Simulation summary

MS-PBEl gives YLuCo4Ge4 in Cmmm, No. 65 (remark: doubtful: it includes the strain energy of another functional's geometry) an energy of mixing from YCo2Ge2 and LuCo2Ge2 in the I4/mmm structure of 1.646 meV/atom.